Computed values

According to HSE06 hybrid DFT, a Hf–Hf defect pair (Hf_Al–Hf_Al) in θ-Al2O3 (C2/m) (charge +1, spin 1/2, on the Al site with 6 O at a mean 1.93 Å and the Al site with 6 O at a mean 1.93 Å, about Cs symmetry, nucleus: Al with 4 O at 1.74 to 1.75 Å, 3.31 Å from the atom with the most spin) has a ²⁷Al CQ of 3.49 MHz, an EFG asymmetry parameter η of 0.06, a Voronoi spin population of the atom of 0.003 electrons, a PAW-sphere s spin population of the atom of 0.001 electrons, a PAW-sphere p spin population of the atom of 0.001 electrons and an atomic d spin population ρd (PAW sphere) of 0.001 electrons.
At the r2SCAN on HSE06 geometries level, a Ca-for-Al substitution (Ca_Al) in wurtzite AlN (charge +1, spin 1, about Cs symmetry, nucleus: Al with 4 N at 1.86 to 1.91 Å, 1.91 Å from the atom with the most spin, mean of 2 alike) shows a ²⁷Al CQ of 5.82 MHz and a Voronoi spin population of the atom of -0.005 electrons.